Computed values

With DFT (r2SCAN), we obtain for a neutral N vacancy in CaHfN2 (R-3m) a change of the net moment by a vacancy of 0.00 μB.

With DFT (r2SCAN), we obtain for a neutral vacant Cu site in sulvanite-type Cu3TaS4 a change of the net moment by a vacancy of 0.00 μB.

With DFT (r2SCAN), we obtain for a neutral N vacancy in Zr7Nb2N9 (Fm-3m) a change of the net moment by a vacancy of 0.00 μB.

With DFT (r2SCAN), we obtain for a neutral vacant In site in Sc3IrIn5 intermetallic (P-62m, no. 189) a change of the net moment by a vacancy of 0.00 μB.

Calculations on a neutral vacant Se site in BaSrNdAlSe5 (Fmmm, no. 69) with DFT (r2SCAN) (remark: 4f moments left out) yield a change of the net moment by a vacancy of 0.00 μB.

Calculations on a neutral vacant O site in Li2TiTeO6 (Pnn2, no. 34) with DFT (r2SCAN) yield a change of the net moment by a vacancy of 0.00 μB.

With DFT (r2SCAN), we obtain for a neutral vacant Sn site in ScPdSn intermetallic (F-43m, no. 216) a change of the net moment by a vacancy of 0.00 μB.

Calculations on a neutral vacant O site in Li8NiMn3O12 (lithium nickel manganese oxide) (P2, no. 3) with r²SCAN+rVV10 yield a change of the net moment by a vacancy of 0.00 μB.

Calculations on a neutral vacant Se site in PdSe (palladium selenide) (P42/mbc, no. 135) with DFT (r2SCAN) yield a change of the net moment by a vacancy of 0.00 μB.

Calculations on a neutral vacant O site in VSbO5 (P-1, no. 2) with DFT (r2SCAN) yield a change of the net moment by a vacancy of 0.00 μB.

Calculations on a neutral vacant Hg site in BaHgTe2 (barium mercury telluride) (I4/mcm, no. 140) with r²SCAN+rVV10 yield a change of the net moment by a vacancy of 0.00 μB.

With DFT (r2SCAN), we obtain for a neutral vacant Ca site in CsCaAu2As2 (cesium calcium gold arsenide) (P-3m1, no. 164) a change of the net moment by a vacancy of 0.00 μB.

With DFT (r2SCAN), we obtain for a neutral Zn vacancy in ZnAl4As4Te (I-4) a change of the net moment by a vacancy of 1.77 μB.

Calculations on a neutral vacant Pt site in Pt2Ga3 intermetallic (P-3m1, no. 164) with DFT (r2SCAN) yield a change of the net moment by a vacancy of 0.00 μB.

With r²SCAN+rVV10, we obtain for a neutral vacant O site in Ba2BiMgO6 (barium bismuth magnesium oxide) (Fm-3m, no. 225) a change of the net moment by a vacancy of -2.1 μB.

Calculations on a neutral vacant Sn site in NaSn2I3Br2 (Cmcm, no. 63) with DFT (r2SCAN) yield a change of the net moment by a vacancy of 0.00 μB.

Calculations on a neutral vacant N site in Li6MgHf2Zr2N8 (R-3m, no. 166) with DFT (r2SCAN) yield a change of the net moment by a vacancy of 0.00 μB.

With DFT (r2SCAN), we obtain for a neutral vacant N site in MgMnW3N5 (magnesium manganese tungsten nitride) (P63mc, no. 186) a change of the net moment by a vacancy of 0.05 μB.

Calculations on a neutral vacant O site in Cu2AlO4 (copper aluminum oxide) (Fd-3m, no. 227) with DFT (r2SCAN) yield a change of the net moment by a vacancy of -2 μB.

With DFT (r2SCAN), we obtain for a neutral vacant N site in Mg7Be16N15 (magnesium beryllium nitride) (P-31m, no. 162) a change of the net moment by a vacancy of 1 μB.

With r²SCAN+U, we obtain for a neutral vacant O site in NiAl2TiO6 (nickel aluminum titanium oxide) (R3, no. 146) a change of the net moment by a vacancy of -2 μB.

Calculations on a neutral O vacancy in AgZn6Al17O32 (P-4m2) with DFT (r2SCAN) yield a change of the net moment by a vacancy of 0.00 μB.

With DFT (r2SCAN), we obtain for a neutral vacant Ga site in Gd12Ga4O23 (gadolinium gallium oxide) (Pm, no. 6) a change of the net moment by a vacancy of 1 μB.

With DFT (r2SCAN), we obtain for a neutral Te vacancy in SrLaCuTe3 (Pnma) a change of the net moment by a vacancy of 0.00 μB.